Computed values

1. Ge on Si's site with added H near the interface of nitrided SiO2 on the polar faces of 4H-SiC, 3.2 Å into the 4H-SiC from interface 1, the Si face, (0001), of 4H-SiC against nitrided SiO2: r²SCAN (remark: one site in one model; the same calculation in HSE06 missed its lab check) E(+1/-1) − EV in terms of the 4H-SiC valence band edge 1.65 eV